BLYP predicts that rhombohedral Sc2SbS in R-3m, No. 166 has a density of electronic states g(E) within roughly 0.2 eV on either side of the Fermi level of 0.513 states/eV per atom and an average Fermi velocity of 4.306 10⁵ m/s.